Compound & Space group & Functional & Computed minimum direct energy gap [eV] \\
\hline
ordered Rb₀.₅Na₀.₅CaI₃ & P3̄1m & HSE06 & 5.15 \\
Sr₃MgHfSi₃O₁₂ & Ia3̄ & HSE06 & 5.33 \\